crystal, symmetry, case, method, remark, result
distorted cubic TaN(100) without adsorbates, -, "N atom (bonded to 2 C and Hf, and to Ta of the surface; N-C 1.47 Å, N-Hf 2.12 Å, N-surface Ta 2.35 Å) of intact adsorbed Hf(NMe2)4, θ = 0.65 nm⁻²", r2SCAN ΔSCF on r2SCAN+rVV10 geometries, "its lab check passed, but had no case like this; the thin slab distorts; the surface is metastable, as it has a lower form; the slab is probably too thin, so it may be 0.4 eV off; the hole is probably overscreened in this small cell", "binding energy of the N 1s photoemission line (zero at the Fermi level, calibrated using one measured line) 399.94 eV; N 1s binding energy shift relative to the substrate peak 1.52 eV; final-state component of the N 1s CLS (referenced to the substrate line) 1.24 eV"
cleavage of the Si-H bond of Si(GeH3)3-H (a cluster model of SiGe) by HF2⁻ with NH4⁺ in aqueous solution, -, "3 more waters included explicitly, 1 mol dm⁻³ etchant with its components already associated, proceeds associatively", ωB97M-V/SMD//B3LYP-D4, this method missed its lab check; the change with temperature is unreliable, ΔG‡ at 80 °C (maximum rise in G from the reactants or any prior minimum) 98.2 kJ mol⁻¹; log10 of the per-bond transition state theory rate in s⁻¹ at 80 °C with 1 M preformed etchant complex -1.7
the transition state for diffusion of F into the Si/Ti-terminated TiSi(210) surface, -, "axes b < c < a, the most weakly bound atom of an adsorbed layer of 10.3 F atoms/nm² (10 per cell), with the others left on the surface, between its most stable site on the surface and that up to 2.15 Å deep", rev-vdW-DF2, -, "maximal host-lattice displacement u_max produced jointly by all F atoms in the cell 0.78 Å; host deformation energy E_def (per cell, all F atoms combined) 3.23 eV"
vacuum-separated Hf0.5Zr0.5O2 (110) slab containing 8 cation layers and constructed from the monoclinic structure (space group P21/c), -, "Hf/Zr alternating plane by plane, after adsorption of 1 HF per side per 38 Å² cell", one-shot HSE06 on r2SCAN+rVV10 orbitals and geometries, not checked against measurements; sensitive to the arrangement of H, "ΔIP vs. bare film (bulk VBM reference, mean of both surfaces) 1.57 eV"
GaP, -, "Hf(Ga), charge 0, spin 1/2, about D2 symmetry, nucleus: Hf with 4 P at 2.49 Å, part of the defect and with the most spin", DD-PBE0 on HSE06 geometries, "hardly checked against measurements for such a metal; the orbital term is left out, and may be large; the isotropic part lacks core polarization", isotropic hyperfine coupling constant of ¹⁷⁷Hf -0.18 MHz; axial part (A∥ − A_iso)/2 of the ¹⁷⁷Hf hyperfine tensor 8.58 MHz
"reaction intermediate of MoBr4 + BCl3 → MoBr3Cl + BBrCl2 (ligand exchange, gas phase)", -, "multiplicity = 3, bonds present: both old and new", ωB97X-D3(BJ), -, "ΔS(298 K, 1 bar) relative to separated reactants -140.5 J/(mol K); total Hirshfeld charge of the reactant 1 fragment 0.11 e; sum of atomic spin populations over the first reactant 1.95"
single Si adatom supported on a MoTe2 monolayer sheet, -, -, transition-state theory on PBEsol with r2SCAN+rVV10's prefactor, "the same calculation in r2SCAN+rVV10 missed its lab check on barriers; assumes that the spin changes freely along the path; functionals disagree on its spin; only a scale, as the barrier is under 3 kT", "rate constant k_hop(250 °C) per path, easiest direction 5.7e+10 s⁻¹; rate constant k_hop(400 °C) per path, easiest direction 9.8e+10 s⁻¹"
As dangling bond (backed by two Ga) with Se in place of the As near the interface of Al2O3 on As-terminated GaAs(001), -, "0.7 Å deep in GaAs, interface 1, top As-terminated GaAs(001)/Al2O3 interface", HSE06, one site in one model; shallow levels aren't counted, stable charge from the valence band maximum to the conduction band minimum of GaAs 0.00 e
Si DB backed by three Si atoms near the Si(001)/HfSiO4 interface, -, "0.5 Å into the Si from interface 2, the lower (001) face of Si against HfSiO4, total charge -1, reaction: Si-H + H in a bond of the channel → bare Si + H2", HISS, one path at one site in one model; the bonds that change differ from those named; the same calculation in HSE06 missed its lab check, barrier for the forward reaction 1.59 eV; backward barrier 1.15 eV; reaction energy ΔEr (EFS − EIS) 0.44 eV
"In_i near the amorphous SiO2/amorphous InGaZnO4 interface, model 2", -, "distance to interface 2 = 3.7 Å, in a-SiO2, CN(O) = 4 at q = +3, CN(O) = 1 at q = +1", HSE06, one site in one model; includes a wider rearrangement of the stack; not converged with the cell's size; an unsure charge correction; this method missed its lab check, effective correlation energy U_eff at charge state +2 -1.16 eV
"Si0.5Ge0.5(100)-(2×1) with one H on each dimer atom, then H replaced by Cl at 6.5 per nm²", -, "recoil ejection of SiCl from the surface, T = 0 K, supercell area 1.22 nm², outward normal recoil of the whole SiCl species, with its Si atom 2.03 Å deeper than the topmost atom and 3 Si–Ge bonds to the surface", HSE06 on r2SCAN geometries, not checked against measurements, neutral SiCl removal energy at frozen geometry 5.65 eV
Rh, Fm-3m, "free-standing 3.08 nm thick (111) film, 14 atomic layers, with 8 H atoms/nm² adsorbed in an ordered layer on the top face, 300 K, current along [1-21]", RPBE on rescaled r2SCAN geometries, not checked against measurements; functionals differ widely on its moments, "ballistic-limit G/W 66.8 G₀/nm; ballistic conductance per unit area 1.66 ×10¹⁵ S/m²; ratio of ballistic conductance per cross-sectional area to that of the bulk 0.736; conductivity relative to bulk at the same constant relaxation time 0.571; G_bal/G_bal,clean along the same crystal direction 0.950"